First-principles data

## hexagonal ZrCuSn (P6̄m2), at the lattice parameters of ZrCuGa
r²SCAN results
electronic density of states near the Fermi level (within about 0.4 eV): 0.406 states/eV per atom
direction-averaged Drude plasma frequency: 2.273 eV
basal-plane Drude plasma energy ħω_p: 2.269 eV
c-axis Drude plasma frequency: 2.282 eV
ρ × λ (directional average): 25.53 10⁻¹⁶ Ω m²
(ρλ)_ab: 25.60 10⁻¹⁶ Ω m²